PBEsol run on diffusion of the pair of substitutional P and a vacancy on Ni sites along the Σ7 (321)[-111] symmetric tilt grain boundary in CsCl-type NiAl (remark: not checked against measurements) finished: segregation energy referenced to the identical defect in bulk NiAl (negative values favor segregation) = -1.42 eV